| compound | case | method | remark | result |
|---|---|---|---|---|
| bilayer of GaSe-type GaInSe2 (Se-Ga-In-Se from the bottom) on SnSe2 in AbC BccB stacking | atomic planes listed from the bottom, A/B/C for anions, layers strained to share one in-plane unit cell | HSE06 on r2SCAN+rVV10 geometries | not checked against measurements | valence band edge E$_v$ relative to the upper vacuum level (at fractional position 0.25 along the line from Γ to K) -6.482 eV; VBM weight on layer 1 from the bottom 14 %; VBM weight on layer 2 from the bottom 86 %; conduction band minimum at M relative to the top vacuum level -5.362 eV; layer-resolved CBM weight (layer 1, numbered bottom to top) 97 %; layer-resolved CBM weight (layer 2, numbered bottom to top) 3 % |
| anti-aligned MgBr$_2$-on-HfSe$_2$ bilayer in the AbC AcB registry | atomic planes listed from the bottom, A/B/C for anions, layers strained to share one in-plane unit cell | HSE06 on r2SCAN+rVV10 geometries | not checked against measurements | Γ-point valence band edge referenced to the upper vacuum level -6.088 eV; VBM weight on layer 1 from the bottom 100 %; VBM weight on layer 2 from the bottom 0.00 %; conduction band minimum at M relative to the top vacuum level -4.706 eV; layer-resolved CBM weight (layer 1, numbered bottom to top) 100 %; layer-resolved CBM weight (layer 2, numbered bottom to top) 0.00 % |
| monolayer SnSSe on monolayer SnSe$_2$, S-Sn-Se from the bottom, in AbC AbC stacking | atomic planes listed from the bottom, A/B/C for anions, layers strained to share one in-plane unit cell | r2SCAN+rVV10 | not checked against measurements | E$_{VBM}$ − E$_{vac}$(top) at 0.24 of the way from Γ to M -6.024 eV; VBM weight on layer 1 from the bottom 100 %; VBM weight on layer 2 from the bottom 0.00 %; conduction band minimum at M relative to the top vacuum level -5.143 eV; layer-resolved CBM weight (layer 1, numbered bottom to top) 20 %; layer-resolved CBM weight (layer 2, numbered bottom to top) 80 % |
| heterobilayer of SnSSe over ZrS$_2$, stacked AbC BaC, with atomic planes S, Sn, Se from the bottom up in the upper layer | atomic planes listed from the bottom, A/B/C for anions, layers strained to share one in-plane unit cell | LDA | not checked against measurements | valence band edge E$_v$ relative to the vacuum above the top surface -5.981 eV; energy of the conduction band bottom with the top-side vacuum level set to zero -5.363 eV |
| a bilayer of α-In2Se3-type Al2Te3 (fourfold side up) on α-In2Se3-type Al2Te3 (fourfold side down) in AbBcA BaCcB stacking | sites lettered from the bottom, anions in capitals | r2SCAN+rVV10 | not checked against measurements | E$_{VBM}$ − E$_{vac}$(top) at 0.30 of the way from Γ to M -4.373 eV; VBM weight on layer 1 from the bottom 68 %; VBM weight on layer 2 from the bottom 32 %; E$_{CBM}$ − E$_{vac}$(top) at 0.91 of the way from Γ to M -3.312 eV; layer-resolved CBM weight (layer 1, numbered bottom to top) 29 %; layer-resolved CBM weight (layer 2, numbered bottom to top) 71 % |
| a 5-layer stack of H-MoTe2 in AbA BcB AbA BcB CaC stacking | sites lettered from the bottom, anions in capitals | optB86b-vdW | not checked against measurements | valence band edge E$_v$ relative to the vacuum above the top surface -5.026 eV; energy of the conduction band bottom with the top-side vacuum level set to zero -4.193 eV |
| parallel bilayer of CdI$_2$-type ZnBr$_2$ in AbC AbC stacking | stacking written from the bottom layer up, anion sites capitalized | r2SCAN+rVV10 | not checked against measurements | E$_{VBM}$ − E$_{vac}$(top) at 0.24 of the way from Γ to M -7.320 eV; VBM weight on layer 1 from the bottom 50 %; VBM weight on layer 2 from the bottom 50 %; conduction band minimum at M relative to the top vacuum level -3.345 eV; layer-resolved CBM weight (layer 1, numbered bottom to top) 50 %; layer-resolved CBM weight (layer 2, numbered bottom to top) 50 % |
| parallel bilayer of H-WTe2 on GaS in AbbA CaC stacking | atomic planes listed from the bottom, A/B/C for anions, layers strained to share one in-plane unit cell | optB86b-vdW | not checked against measurements | valence band edge E$_v$ relative to the vacuum above the top surface -4.908 eV; energy of the conduction band bottom with the top-side vacuum level set to zero -3.878 eV |
| WS$_2$, 6 layers, stacked AbA BcB AbA CaC AbA BcB | stacking written from the bottom layer up, anion sites capitalized | optB86b-vdW | not checked against measurements | valence band edge E$_v$ relative to the vacuum above the top surface -5.366 eV; energy of the conduction band bottom with the top-side vacuum level set to zero -4.290 eV |
| few-layer MoSe$_2$ (N = 5) with AbA BcB CaC BcB CaC stacking | stacking written from the bottom layer up, anion sites capitalized | rev-vdW-DF2 | not checked against measurements | valence band edge E$_v$ relative to the vacuum above the top surface -5.253 eV; energy of the conduction band bottom with the top-side vacuum level set to zero -4.348 eV |
| an α-In2Se3-type monolayer of In2SSe2 (S-In-Se-In-Se from the bottom) | the polar form is the one with its fourfold metal below, in the reversed form with its fourfold metal above, on the polar form's lattice | PBEsol | not checked against measurements | valence band edge E$_v$ relative to the vacuum above the top surface -5.208 eV; energy of the conduction band bottom with the top-side vacuum level set to zero -4.206 eV |
| AbbA CbbC-stacked GaSe-type Ga$_2$SeTe bilayer, upper layer Te-Ga-Ga-Se and lower layer Se-Ga-Ga-Te from the bottom | stacking written from the bottom layer up, anion sites capitalized | LDA | not checked against measurements | valence band edge E$_v$ relative to the vacuum above the top surface -5.485 eV; energy of the conduction band bottom with the top-side vacuum level set to zero -4.439 eV |
| bilayer of GaSe-type GaInS2 (S-In-Ga-S from the bottom) on HfSe2 in AbC AccA stacking | atomic planes listed from the bottom, A/B/C for anions, layers strained to share one in-plane unit cell | rev-vdW-DF2 | not checked against measurements | valence band edge E$_v$ relative to the vacuum above the top surface -5.364 eV; energy of the conduction band bottom with the top-side vacuum level set to zero -4.878 eV |
| In$_2$SeTe$_2$ quintuple layer of α-In$_2$Se$_3$ type (Te-In-Se-In-Te from the top) | geometry optimized from a polar guess, CN 4 metal at the bottom and CN 6 metal at the top | r2SCAN+rVV10 | not checked against measurements | Γ-point valence band edge referenced to the upper vacuum level -5.885 eV; conduction band minimum at M relative to the top vacuum level -4.648 eV |
| 4L GaS (stacking sequence AbbA CaaC BccB CbbC, from the bottom) | stacking written from the bottom layer up, anion sites capitalized | optB86b-vdW | not checked against measurements | valence band edge E$_v$ relative to the vacuum above the top surface -5.889 eV; energy of the conduction band bottom with the top-side vacuum level set to zero -4.089 eV |
| 1L In$_2$Se$_2$Te (α-In$_2$Se$_3$ prototype, bottom→top Se-In-Se-In-Te) | geometry optimized from a polar guess, CN 4 metal at the bottom and CN 6 metal at the top | HSE06 on r2SCAN+rVV10 geometries | not checked against measurements; another form is lower than the polar one | Γ-point valence band edge referenced to the upper vacuum level -5.740 eV; CBM at Γ vs. vacuum (top surface) -5.322 eV |